third intermediate in the aqueous cleavage of the B-O bond of B(OH)F-OSi(OH)3 (a cluster model of borosilicate glass) by water, 3 further explicit waters, in pure water, associative path; at this point: adduct / B3LYP-D4/C-PCM / interatomic distance r(B-O) for the bond to the departing group 1.570 Å
bare amorphous Al2O3 surface, reaction [C4H12NSi]* + MoCl5 → Cl* + [C4H12NSi]MoCl4* at a full inhibitor layer of (dimethylamino)trimethylsilane (bound by SiMe3(NMe2) → SiC4H12N* + CH3*; 0.9 per nm²), A = 1.11 nm², P = 10 Pa / transition-state theory on HSE06-D3(BJ)//r2SCAN+rVV10 (remark: not checked against measurements; from a constrained structure, not a true saddle; in the adsorbed product the ligand only bridges to the surface; one patch of a glass that a learned potential made; the product can fall back, so it assumes a further step that takes 1 s; the true top may be higher; with estimated vibrations) / log10 of the site-normalized net reaction rate in s⁻¹ at 250 °C, with competing channels neglected -13.0 / log10 of the site-normalized net reaction rate in s⁻¹ at 400 °C, with competing channels neglected -12.7 / log10 of the site-normalized net reaction rate in s⁻¹ at 550 °C, with competing channels neglected -12.9